Q: What does BEEF-vdW give for ordered Hf0.75Zr0.25Ru [C2/m] (remark: doubtful: it includes the strain energy of another functional's geometry)?
A: The energy relative to the Pmmm ordering is 0.048 meV/atom.

Task: estimate the r²SCAN+D4 result for MgCdB4 [Fmmm] (remark: doubtful: it includes the strain energy of another functional's geometry).
Answer: energy relative to the Pmmm ordering -2.009 meV/atom